PBEsol with a finer k-mesh on r2SCAN+rVV10 geometries run on tetragonal (P4mm) BaTiO3(001) sandwiched between short-circuited Pt(001) electrodes, 25 cation planes thick, ending in TiO2, fcc Pt strained to fit the film, abrupt single-domain model (remark: the same calculation in r2SCAN+rVV10 missed its lab check; carriers spilled into the film in r2SCAN+rVV10, so barriers and fields reflect a pinned band edge, not the interface; includes any change in the interface's bonding) finished: switching-induced shift of the electron injection barrier (P away from minus toward the electrode) = 0.43 eV
transition-state theory on optB88-vdW//r2SCAN+rVV10 run on bare TiN(100), reaction RuO4 → RuO3* + O* at a full inhibitor layer of acetylacetone (enol) (bound by Hacac → C5H7O2* + ½ H2; 3.4 per nm²), less one molecule per cell,, 1.78 nm² cell, gas at 10 Pa (remark: not checked against measurements; from a constrained structure, not a true saddle; its electronic state is in doubt; other bonds change too; with estimated vibrations) finished: log10 of the site-normalised net rate (s⁻¹) at 150 °C, parallel reactions not considered = 4.3, log10 of the site-normalised net rate (s⁻¹) at 250 °C, parallel reactions not considered = 4.3, log10 of the site-normalised net rate (s⁻¹) at 350 °C, parallel reactions not considered = 4.2